Computed values

Within PBEsol (partly with r²SCAN force constants) + T-matrix and Boltzmann transport, interstitial Zn in zinc-blende GaSb (space group F-43m) (neutral) (remark: the same calculation in r2SCAN missed its lab check; from a small supercell, whose images affect the defect strongly; the host's gap nearly or wholly closes in this functional) is found to have a concentration of defects at which the phonon thermal conductivity at 300 K falls by 10% of 4.3e+18 cm⁻³ and a concentration of defects at which the phonon thermal conductivity at 300 K falls by 50% of 9.7e+19 cm⁻³. the reaction Co(EtCp)2* → Co(EtCp)* + (EtCp)* on Si-terminated CoSi2(111) precovered with 16.1 Si per nm² (1.49 nm² cell) was studied in rev-vdW-DF2 (remark: DFT didn't follow the whole path), where its r(Co···C) of the scissile bond in the transition structure equals 2.05 angstrom, its rigid-slab imaginary frequency at the first-order saddle point, given as a positive number equals 103 cm-1, its transition-state net Bader charge of the adsorbate equals -0.32 e and its E<sub>ZPE</sub>(TS) − E<sub>ZPE</sub>(IS) equals -0.13 eV. Within r²SCAN+rVV10, the band of the Mo-N stretch of N bonded to Mo and Si (mixed with the Si-N stretch of N bonded to Mo and Si; twist of NH2 bonded to two Si; one mode per cell) at the reacting site after the step N-MoF5* + NH3 → N-MoF4(NH2)* + HF (earlier: MoF6 binds at N-H and loses F as HF; one surface proton had also moved) on β-phase Si<sub>3</sub>N<sub>4</sub> (0001) surface with areal densities of 6.0 NH<sub>2</sub>/nm² and 6.0 NH/nm² (1.5 nm² cell) (remark: such values missed their lab check in r2SCAN+rVV10; the product may have lower forms) is found to have a harmonic vibrational frequency of 1091 cm-1. the process e⁻ + Co(SiCl<sub>3</sub>)(CO) → Co(SiCl<sub>3</sub>)⁻ + CO (DEA, gas phase) was studied in CCSD(T)//ωB97X-D3(BJ) (remark: not checked against measurements; a ground state's spin is unsure), where its thermochemical threshold E<sub>th</sub>(0 K) equals -0.08 eV. Within r²SCAN ΔSCF on r²SCAN+rVV10 geometries, a C atom (in C8H13Pt; bonded to H and 2 C; C-C 1.37 to 1.45 Å) of reacted Pt(MeCp)Me3 (split into C8H13Pt (on Ge and Si) and CH3 (on Si)) on clean Si<sub>0.5</sub>Ge<sub>0.5</sub>(100)-p(2×2) with buckled dimers (coverage 0.82 per nm²) (remark: not checked against measurements; one random arrangement of the alloy; other products may be lower; less sure, as electrons probably drifted into a level that the hole pulls down) is found to have a core-level C 1s binding-energy shift (relative to C bonded to H, 2 C and Pt in gaseous Pt(MeCp)Me3, a mean over 2 such atoms) of -1.00 eV and a final-state (screening) part of the C 1s shift (relative to C bonded to H, 2 C and Pt in gaseous Pt(MeCp)Me3, a mean over 2 such atoms) of -1.99 eV. Within DFT-PBEsol, the band of the O-H stretch of hydrogen-bonded OH bonded to Si (one mode per cell) at the reacting site before the step O-H* + O-HfBr3* → (O)2HfBr2* + HBr (earlier: HfBr4 binds at O-H and loses Br as HBr) on amorphous SiO<sub>2</sub> with 4.1 OH/nm² (1.5 nm² cell) (remark: such values missed their lab check in r2SCAN+rVV10; one small patch, and a learned potential made the glass) is found to have a harmonic vibrational frequency of 3305 cm-1. Al–Sb bond cleavage in Al(OH)<sub>2</sub>(H<sub>2</sub>O)-SbH<sub>2</sub> (a cluster model of AlSb) by HCl in aqueous solution (3 further explicit waters, etchant at 1 mol/L, its parts already together, a path on which the metal first binds the new group) was studied in r²SCAN-D4/SMD//B3LYP-D4 (remark: this method missed its lab check; the metal has fewer neighbors than in many solids, so may react far more easily than its film; the metal may hold too few waters; ωB97M-V's barriers on metals are below measured ones), where its ΔG‡(25 °C, largest rise from reactants or any earlier minimum) equals 36.9 kJ mol⁻¹ and its common logarithm of the transition-state theory (TST) rate per bond per second with 1 molar pre-associated etchant at 25 °C equals 6.3. The etch step (*Si)3Si(OH) + OH(g) → Si-O-Si, with the radical bridging the two atoms whose bond has parted (OH• breaking the Si-Si back bond) on Si(111), with one H on each top Si atom (1.15 nm² cell) was studied in r²SCAN+rVV10 (remark: its electronic state is in doubt), where its Si-O distance of the newly formed bond in the product equals 1.75 angstrom.